Simulation summary

Task: estimate the PBEsol result for hexagonal HfN [P-62m].
Answer: computed VBM–CBM gap 0.0 eV
Measurements on HfN (Fm-3m) find a band gap of 0 eV (a metal, no gap).

Q: What does MACE-MPA-0 (machine-learned potential) give for a neutral Hg-on-Mg antisite in tetragonal MgHgSe$_{2}$ [I-42d] (32-atom supercell, elemental reference states)?
A: The defect formation energy is 2.1 eV.

Task: estimate the HSE06 result for a (101)-oriented tetragonal Hg$_{2}$SiS$_{4}$ surface [I-42m] (10.1 Å thin film).
Answer: computed lowest direct bandgap 3.110 eV

Q: What does PBEsol give for the (010) surface of RbInP [C2/m] (8.3 Å film)?
A: The computed VBM–CBM gap is 0.6 eV.